Simulation summary

crystal & space group & method & computed E$_{gap}$ [eV] \\
\hline
rhombohedral GeTa$_3$P$_6$O$_{24}$ & R3 & HSE06 & 0.72 \\
orthorhombic SnAlBa$_2$Se$_5$ & Cmc2$_1$ & HSE06 & 0.00 \\
cubic AlMgLa$_2$ & Fm-3m & r2SCAN & 0.00 \\
orthorhombic Tl$_2$Pd$_3$P$_4$O$_{14}$ & Imma & HSE06 & 3.39 \\